PBEsol predicts that Fe$_5$B$_2$Si (space group I4/mcm) (at 6 GPa) has a near-Fermi-level density of states (DOS, window half-width ≈ 0.4 eV) of 0.924 states/eV per atom, an electron spin polarization in an energy window around E$_F$ of -39.67 % and a maximum atom-resolved spin moment of 1.806 Bohr magnetons.

HSE06 gives Hf$_5$S$_3$Se$_6$Te (space group P3m1) a near-Fermi-level density of states (DOS, window half-width ≈ 0.4 eV) of 0.121 states/eV per atom.